[WC] orthorhombic Cu2ZnSnS4 (copper zinc tin sulfide) (Pmn2_1) (remark: doubtful: the gap is so narrow that the bands may be crossed or inverted): computed Eg = 0.08 eV
[r²SCAN] monoclinic La3RuSn (P2_1/m), (010) face, 7.2 Å thick layer (remark: doubtful: it includes the strain energy of another functional's geometry): surface energy = 0.96 J/m^2
[r²SCAN] orthorhombic Zr3TaSi2 (Fmm2), substitutional W on the Ta site, on 1 of 6 sublattice sites: a-axis length = 5.241 Å, b-axis lattice constant = 9.020 Å, c-axis length = 9.270 Å, average distance from the dopant site to its 15 nearest neighbors = 3.134 Å, per-atom volume change ΔV/V0 = -0.564 %
[r²SCAN] monoclinic La2CoRh3Pt6 (C2/m) (remark: not the ground state): near-Fermi-level density of states (DOS, window half-width ≈ 0.4 eV) = 0.746 states/eV per atom, spin polarisation near the Fermi level = -6.53 %, shear modulus (VRH average) = 65.03 GPa, E_Hill = 173.7 GPa, maximum local spin moment = 2.026 μ_B, enthalpy of mixing ΔH_mix from the Cmmm end members LaRh2Pt3 and LaCo2Pt3 = 8.585 meV atom⁻¹
[BEEF-vdW] Au2AgIn2 (Pmmn), neutral In vacancy (10-fold site), 30-atom cell, from the pure elements (remark: doubtful: it includes the strain energy of another functional's geometry): E_f = 0.62 eV
[HSEsol] trigonal SrMgO2 (P3_121): ΘD (elastic) = 441.2 K
[N12] MgCd3Zn2O6 (Cm), Al substituting for Zn (site 1 of 2), 1 in 4: computed largest Eg near the Fermi energy = 0.565 eV, computed electronic gap between occupied and empty levels = 0.000 eV
[optB88-vdW] Y3Sc2InN6 (C2), Sr substituting for Y (site 1 of 3), 1 in 9 (remark: doubtful: it includes the strain energy of another functional's geometry): substitution energy E_sub = 3.72 eV